formula, system, theory, remark, result
SiO2(101) surface (α-cristobalite) bearing 4.9 OH/nm² as single silanols, "reaction O-H* + SiMe3(OEt) → O-SiMe2(OEt)* + CH4 (first ligand exchange), 1.63 nm² surface cell", transition-state theory on r2SCAN+rVV10, this method missed its lab check on barriers, "log10 of the rate constant of crossing the barrier in s⁻¹ (from the adsorbed state, 100 °C) -13.1; log10 of the rate constant of crossing the barrier in s⁻¹ (from the adsorbed state, 200 °C) -7.8; log10 of the rate constant of crossing the barrier in s⁻¹ (from the adsorbed state, 300 °C) -4.4; log10 of the rate constant of crossing the barrier in s⁻¹ (from the adsorbed state, 400 °C) -2.0"
H-terminated Si(001)-(2×1), "reaction SiH3CH3(g) + H* → SiH2CH3* + H2(g) (exchange with a surface group; the two bonds swap partners) at a surface Ge atom next to Si, 2.36 nm² supercell", transition-state theory on HSE06-D3(BJ)//r2SCAN+rVV10 with a CCSD(T) cluster correction, not checked against measurements, "log10 of the rate constant of crossing the barrier in s⁻¹ (from the adsorbed state, 800 °C) 2.0"
InAs(110) surface without adsorbates, "reaction Sn (adatom) + In (top layer) → Sn (top layer) + In (adatom) (an adatom's exchange into the top layer), 1.57 nm² surface cell", transition-state theory on r2SCAN+rVV10, not checked against measurements, log10 of the rate constant of crossing the barrier in s⁻¹ (400 °C) 5.9; log10 of the rate constant of crossing the barrier in s⁻¹ (550 °C) 7.0; log10 of the rate constant of crossing the barrier in s⁻¹ (700 °C) 7.8
bare rutile SnO2(110), "reaction HfCl4 → HfCl3* + Cl* (dissociative adsorption), 1.29 nm² surface cell", transition-state theory on r2SCAN+rVV10, this method missed its lab check on barriers; sensitive to the slab's thickness; the saddle may be that of another motion, "log10 of the rate constant of crossing the barrier in s⁻¹ (from the adsorbed state, 100 °C) 6.5; log10 of the rate constant of crossing the barrier in s⁻¹ (from the adsorbed state, 200 °C) 7.9; log10 of the rate constant of crossing the barrier in s⁻¹ (from the adsorbed state, 300 °C) 8.9; log10 of the rate constant of crossing the barrier in s⁻¹ (from the adsorbed state, 400 °C) 9.5"
otherwise saturated H/Si(001)-(2×1) surface, "reaction Si2Cl6(g) → Si2Cl5* + Cl* (dissociative adsorption) at the two atoms of one dimer (bare Si and bare Si), 2.36 nm² supercell", transition-state theory on r2SCAN+rVV10, this method missed its lab check on barriers, "log10 of the rate constant of crossing the barrier in s⁻¹ (from the adsorbed state, 800 °C) 10.9; log10 of the rate constant of crossing the barrier in s⁻¹ (from the adsorbed state, 1000 °C) 11.0"
"clean Si(001)-2×1, with one As atom in the nearest like top site that isn't bonded to the site", "reaction PH3(g) → PH2* + H* (dissociative adsorption) at the two atoms of one dimer (bare Si and bare Si), 2.36 nm² cell", transition-state theory on rev-vdW-DF2//r2SCAN+rVV10, r2SCAN+rVV10 missed its lab check on barriers; the adsorbed state is at another site, "log10 of the rate constant of crossing the barrier in s⁻¹ (from the adsorbed state, 400 °C) 7.6; log10 of the rate constant of crossing the barrier in s⁻¹ (from the adsorbed state, 600 °C) 8.7; log10 of the rate constant of crossing the barrier in s⁻¹ (from the adsorbed state, 800 °C) 9.4; log10 of the rate constant of crossing the barrier in s⁻¹ (from the adsorbed state, 1000 °C) 9.9"
β-Si3N4(10-10) bearing 4.5 NH2 groups and 4.5 NH groups per nm², "reaction N-H* + HfCl4 → N-HfCl3* + HCl (first ligand exchange), 1.32 nm² surface cell", transition-state theory on HSE06-D3(BJ)//r2SCAN+rVV10, r2SCAN+rVV10 missed its lab check on barriers; the products lie above the transition state, "log10 of the rate constant of crossing the barrier in s⁻¹ (from the adsorbed state, 100 °C) 6.4; log10 of the rate constant of crossing the barrier in s⁻¹ (from the adsorbed state, 200 °C) 7.6; log10 of the rate constant of crossing the barrier in s⁻¹ (from the adsorbed state, 300 °C) 8.5; log10 of the rate constant of crossing the barrier in s⁻¹ (from the adsorbed state, 400 °C) 9.0"
"Cl-covered Si(001)-2×1, strained by −1.5% in its plane", "reaction C (second layer) + Si (top layer) → C (top layer) + Si (second layer) (direct exchange between the top two layers; the two bonded atoms swap places directly, with no adatom or vacancy to help), 2.29 nm² cell", transition-state theory on r2SCAN+rVV10, not checked against measurements, log10 of the rate constant of crossing the barrier in s⁻¹ (400 °C) -12.2; log10 of the rate constant of crossing the barrier in s⁻¹ (600 °C) -6.3; log10 of the rate constant of crossing the barrier in s⁻¹ (800 °C) -2.6; log10 of the rate constant of crossing the barrier in s⁻¹ (1000 °C) -0.1
H-terminated GaN(000-1), "reaction Mg(C5H5)2(g) + H* → MgC5H5* + C5H6(g) (exchange with a surface group; the molecule's C atom bonds to the surface group's H atom, and the rest of the molecule stays on the surface) at a surface N atom, three out of four top-layer atoms carry H, 1.05 nm² simulation cell", transition-state theory on ωB97M-V//r2SCAN+rVV10, not checked against measurements; a lower path may exist, "log10 of the rate constant of crossing the barrier in s⁻¹ (from an intermediate, 700 °C) 4.3; log10 of the rate constant of crossing the barrier in s⁻¹ (from an intermediate, 900 °C) 5.7; log10 of the rate constant of crossing the barrier in s⁻¹ (from an intermediate, 1100 °C) 6.7"
hydroxylated monoclinic HfO2(001) with 7.6×10¹⁴ cm⁻² bridging OH groups, "reaction O-H* + ZrCp(NMe2)3 → O-Zr(C5H5)(NMe2)2* + HNMe2 (first ligand exchange), 1.06 nm² surface cell", transition-state theory on HSE06-D3(BJ)//r2SCAN+rVV10, r2SCAN+rVV10 missed its lab check on barriers; a lower path may exist; crowded by its periodic images, "log10 of the rate constant of crossing the barrier in s⁻¹ (from the adsorbed state, 100 °C) 10.3; log10 of the rate constant of crossing the barrier in s⁻¹ (from the adsorbed state, 200 °C) 10.9; log10 of the rate constant of crossing the barrier in s⁻¹ (from the adsorbed state, 300 °C) 11.3; log10 of the rate constant of crossing the barrier in s⁻¹ (from the adsorbed state, 400 °C) 11.6"
"(001)-(2×1) surface of Si0.75Ge0.25 strained to silicon (−1.0%), hydrogen-terminated away from the reaction site", "reaction SiHCl3(g) → SiHCl2* + Cl* (dissociative adsorption; SiHCl2 goes to the Ge atom and Cl to the Si atom) at the two atoms of one dimer (bare Si and bare Ge), 2.36 nm² surface cell", transition-state theory on r2SCAN+rVV10, this method missed its lab check on barriers; one random arrangement of the alloy, "log10 of the rate constant of crossing the barrier in s⁻¹ (from the adsorbed state, 800 °C) 10.5; log10 of the rate constant of crossing the barrier in s⁻¹ (from the adsorbed state, 1000 °C) 10.7"
OH-terminated α-Al2O3(0001) with a bridging-OH coverage of 15.3 per nm², "reaction O-AlEt2* + H2O → O-AlEt(OH)* + C2H6 (co-reactant's ligand exchange; following O-H* + AlEt3 → O-AlEt2* + C2H6; the grafted Al is bonded to one O and one OH of the surface), 1.37 nm² surface cell", transition-state theory on r2SCAN+rVV10, this method missed its lab check on barriers, "log10 of the rate constant of crossing the barrier in s⁻¹ (from the adsorbed state, 300 °C) 7.5; log10 of the rate constant of crossing the barrier in s⁻¹ (from the adsorbed state, 400 °C) 8.2"
H-covered Ge(110), "reaction H* + H* → H2(g) (recombinative desorption) at two bonded surface atoms (Ge-H and Ge-H), 1.36 nm² cell", transition-state theory on HSE06-D3(BJ)//r2SCAN+rVV10 with a CCSD(T) cluster correction, r2SCAN+rVV10 missed its lab check on barriers, log10 of the rate constant of crossing the barrier in s⁻¹ (300 °C) -9.3; log10 of the rate constant of crossing the barrier in s⁻¹ (400 °C) -5.8; log10 of the rate constant of crossing the barrier in s⁻¹ (500 °C) -3.3
bare anatase TiO2(101), "reaction Hf(NMe2)4 → Hf(NMe2)3* + NMe2* (dissociative adsorption), 1.16 nm² cell", transition-state theory on HSE06-D3(BJ)//r2SCAN+rVV10, r2SCAN+rVV10 missed its lab check on barriers; a higher saddle may lie on the way; a lower path may exist; crowded by its periodic images, "log10 of the rate constant of crossing the barrier in s⁻¹ (from the adsorbed state, 100 °C) 2.1; log10 of the rate constant of crossing the barrier in s⁻¹ (from the adsorbed state, 200 °C) 4.4; log10 of the rate constant of crossing the barrier in s⁻¹ (from the adsorbed state, 300 °C) 5.9; log10 of the rate constant of crossing the barrier in s⁻¹ (from the adsorbed state, 400 °C) 6.9"
H-terminated Al0.25Ga0.75N(0001), "reaction H* + H* → H2(g) (recombinative desorption) at two neighbouring top atoms (Ga-H and Ga-H), three out of four top-layer atoms carry H, 1.04 nm² simulation cell", transition-state theory on ωB97M-V//r2SCAN+rVV10, r2SCAN+rVV10 missed its lab check on barriers; one random arrangement of the alloy, log10 of the rate constant of crossing the barrier in s⁻¹ (700 °C) -0.2; log10 of the rate constant of crossing the barrier in s⁻¹ (900 °C) 2.3; log10 of the rate constant of crossing the barrier in s⁻¹ (1100 °C) 4.1
Ag(111) bearing 0.9 terrace Br per nm², "etch step *Ag + *Br → AgBr(g) (the Ag is an adatom, and takes Br from the terrace), 1.15 nm² surface cell", transition-state theory on r2SCAN+rVV10, not checked against measurements; the products lie above the transition state; the saddle may be that of another motion, log10 of the rate constant of crossing the barrier in s⁻¹ (25 °C) 11.2; log10 of the rate constant of crossing the barrier in s⁻¹ (250 °C) 11.6; log10 of the rate constant of crossing the barrier in s⁻¹ (600 °C) 11.9
(10-14) surface of CoCl2, "ligand transfer Cl* + Zn(C2H5)2 → C2H5* + ZnCl(C2H5), which hands C2H5 to a top Co atom (originally bonded to 5 Cl), 1.49 nm² surface cell", transition-state theory on rev-vdW-DF2//r2SCAN+rVV10, r2SCAN+rVV10 missed its lab check on barriers; a lower path may exist; a spin crossing wasn't calculated; the products lie above the transition state, "log10 of the rate constant of crossing the barrier in s⁻¹ (from the adsorbed state, 150 °C) 5.6; log10 of the rate constant of crossing the barrier in s⁻¹ (from the adsorbed state, 250 °C) 7.0; log10 of the rate constant of crossing the barrier in s⁻¹ (from the adsorbed state, 350 °C) 8.0"
otherwise hydrogen-terminated silicon (001)-(2×1) with one antimony atom just below the adsorption site, "reaction Ge2H6(g) → GeH3* + GeH3* (dissociative adsorption) at the two atoms of one dimer (bare Si and bare Si), 2.36 nm² surface cell", transition-state theory on rev-vdW-DF2//r2SCAN+rVV10, r2SCAN+rVV10 missed its lab check on barriers, "log10 of the rate constant of crossing the barrier in s⁻¹ (from the adsorbed state, 800 °C) 10.2; log10 of the rate constant of crossing the barrier in s⁻¹ (from the adsorbed state, 1000 °C) 10.6"
"Mo(110) surface, no adsorbates or surface termination groups", "reaction WF4* → WF3* + F* (further dissociation; following WF6 → WF5* + F* and then WF5* → WF4* + F*; the grafted W is bonded to four Mo of the surface), 1.12 nm² surface cell", transition-state theory on r2SCAN+rVV10, not checked against measurements, log10 of the rate constant of crossing the barrier in s⁻¹ (100 °C) 3.6; log10 of the rate constant of crossing the barrier in s⁻¹ (200 °C) 5.5; log10 of the rate constant of crossing the barrier in s⁻¹ (300 °C) 6.8; log10 of the rate constant of crossing the barrier in s⁻¹ (400 °C) 7.6
otherwise hydrogen-terminated GaN(0001) surface with one substitutional indium atom on the nearest same-sublattice top-layer site not bonded to the reaction site, "reaction NH2* + H* → NH3(g) (recombinative desorption) at two neighbouring top atoms (Ga-NH2 and Ga-H), three out of four top-layer atoms carry H, 1.05 nm² simulation cell", transition-state theory on rev-vdW-DF2//r2SCAN+rVV10, r2SCAN+rVV10 missed its lab check on barriers; the products lie above the transition state, log10 of the rate constant of crossing the barrier in s⁻¹ (700 °C) 6.7; log10 of the rate constant of crossing the barrier in s⁻¹ (900 °C) 7.7; log10 of the rate constant of crossing the barrier in s⁻¹ (1100 °C) 8.4
otherwise clean AlN(10-10), "reaction C2H5* + H* → C2H6(g) (recombinative desorption) at two bonded surface atoms (Al-C2H5 and N-H), 1.23 nm² cell", transition-state theory on rev-vdW-DF2//r2SCAN+rVV10, r2SCAN+rVV10 missed its lab check on barriers, log10 of the rate constant of crossing the barrier in s⁻¹ (1100 °C) 7.2; log10 of the rate constant of crossing the barrier in s⁻¹ (1350 °C) 8.1; log10 of the rate constant of crossing the barrier in s⁻¹ (1600 °C) 8.9
fluorinated wurtzite ZnO(10-10) with 11.9 F/nm², "ligand transfer F* + GaCl3 → Cl* + GaFCl2, which hands Cl to a top Zn atom (originally bonded to 4 F and 1 O), 1.34 nm² surface cell", transition-state theory on r2SCAN+rVV10, "this method missed its lab check on barriers; a higher saddle may lie on the way; a lower path may exist; a surface atom is also pulled from its site; the barrier may be largely the molecule's release from another site; the products lie above the transition state; the surface is metastable, as it has a lower form", "log10 of the rate constant of crossing the barrier in s⁻¹ (from the adsorbed state, 150 °C) 3.4; log10 of the rate constant of crossing the barrier in s⁻¹ (from the adsorbed state, 250 °C) 5.4; log10 of the rate constant of crossing the barrier in s⁻¹ (from the adsorbed state, 350 °C) 6.7"
"clean Si(001)-2×1, with one Sn atom just under the site", "reaction SiH4(g) → SiH3* + H* (dissociative adsorption) at the two atoms of one dimer (bare Si and bare Si), 2.36 nm² cell", transition-state theory on r2SCAN+rVV10, this method missed its lab check on barriers, "log10 of the rate constant of crossing the barrier in s⁻¹ (from the adsorbed state, 800 °C) 11.0; log10 of the rate constant of crossing the barrier in s⁻¹ (from the adsorbed state, 1000 °C) 11.2"
"hydroxylated monoclinic ZrO2(-111), with 4.5 bridging OH per nm²", "reaction O-Zr(C5H5)(NMe2)2* → O-Zr(C5H5)(NMeCH2)* + HNMe2 (hydrogen transfer between ligands; following O-H* + ZrCp(NMe2)3 → O-Zr(C5H5)(NMe2)2* + HNMe2; the grafted Zr is bonded to two O of the surface), 1.33 nm² cell", transition-state theory on HSE06-D3(BJ)//r2SCAN+rVV10, not checked against measurements; the products lie above the transition state, log10 of the rate constant of crossing the barrier in s⁻¹ (100 °C) -14.1; log10 of the rate constant of crossing the barrier in s⁻¹ (200 °C) -8.4; log10 of the rate constant of crossing the barrier in s⁻¹ (300 °C) -4.6; log10 of the rate constant of crossing the barrier in s⁻¹ (400 °C) -2.0
Ir(111) bearing 5.9 terrace Cl per nm², "etch step *IrCl3 + *Cl → IrCl4(g) (the Ir is an adatom, and takes Cl from the terrace), 1.02 nm² surface cell", transition-state theory on rev-vdW-DF2//r2SCAN+rVV10, not checked against measurements; the products lie above the transition state, log10 of the rate constant of crossing the barrier in s⁻¹ (25 °C) 4.4; log10 of the rate constant of crossing the barrier in s⁻¹ (250 °C) 8.0; log10 of the rate constant of crossing the barrier in s⁻¹ (600 °C) 9.8
Ru(0001) with 1.0 F per nm² on its terrace, "etch step *RuO2 + *F → RuO2F(g) (the Ru is an adatom, and takes F from the terrace), 1.01 nm² cell", transition-state theory on rev-vdW-DF2//r2SCAN+rVV10, not checked against measurements; a higher saddle may lie on the way; a structure isn't fully relaxed; its electronic state is in doubt; the products lie above the transition state, log10 of the rate constant of crossing the barrier in s⁻¹ (25 °C) 5.0; log10 of the rate constant of crossing the barrier in s⁻¹ (250 °C) 8.2; log10 of the rate constant of crossing the barrier in s⁻¹ (600 °C) 9.9